Computed values

| formula | symmetry | case | theory | remark | result |
|---|---|---|---|---|---|
| NaY2S3 | No. 194 | start: r²SCAN | G0W0 from r2SCAN | - | G0W0 quasiparticle lifetime of electrons 2 eV above the Fermi level 3.2 fs; G0W0 electron inelastic scattering length at 2 eV 1.4 nm; G0W0 electron inelastic scattering length at 5 eV 0.5 nm |
| Hf2ZrB4C | No. 166 | spin-orbit: if heavy | the bands' velocities (r2SCAN, with PBEsol's spin-orbit correction) | - | unscreened plasma frequency (r2SCAN, spin-orbit corrected where applicable) 4.20 eV |
| PdCd | No. 123 | - | r2SCAN | - | formation energy per atom -0.46 eV atom⁻¹ |
| Be2AlPSe2 | No. 186 | - | HSE06 | - | computed smallest direct gap 3.03 eV; computed SOC-corrected band gap 2.98 eV; theoretical density 3.54 g/cc; ΔE vs. competing phases 61 meV/atom |
| SrZrTe3 | No. 62 | - | r2SCAN+rVV10 | - | formation energy per atom -1.39 eV atom⁻¹ |
| MoSeS | P-3m1 | - | r2SCAN+rVV10 | - | κL along a at 300 K (BTE, r2SCAN) 65.37 W/(m K); phonon thermal conductivity along b at 300 K from r²SCAN Boltzmann transport calculations 65.37 W/(m K); c-axis lattice thermal conductivity at 300 K from the Boltzmann transport equation with r2SCAN 1.69 W/(m K); phonon mean free path at 50% cumulative lattice thermal conductivity at 300 K (BTE, r2SCAN) 131.7 nm; Tr(κL)/3 of the isotopically pure material at 300 K (BTE, r2SCAN functional) 49.69 W/(m K); proportion of heat-carrying phonon scattering due to four-phonon interactions in an r2SCAN BTE calculation at 300 K 2.0 % |
| Pb2Dy2O7 | No. 227 | - | r2SCAN | 4f levels left out | computed band gap Eg 1.49 eV |
| Rb4LiSn8TeI2BrCl16 | No. 1 | - | HSEsol | - | mean atomic volume 32.2 A^3/atom |
| HfP2O7 | P-1 | - | PBE0 | - | magnetic moment 0.00 μB per atom |
| KVWO6 | No. 62 | - | r2SCAN | - | r2SCAN electronic dielectric constant 3.87 |
| WO3 | P-3 | temperature: 300 | Boltzmann equation in the hybrid HSE06 | - | average lattice thermal conductivity at 300 K from the Boltzmann transport equation (HSE06) 4.77 W/(m K); lattice thermal conductivity along the least conductive direction at 300 K (BTE, HSE06) 3.33 W/(m K); κL,max/κL,min at 300 K (HSE06, BTE) 2.30; average fractional linewidth Γ/ω at T = 300 K from the HSE06 phonon BTE 1.94 %; wave-like tunneling fraction of κL at 300 K from the Boltzmann transport equation with HSE06 11.17 % |
| VRuSi | No. 194 | - | r2SCAN | - | formation energy per atom -0.53 eV atom⁻¹ |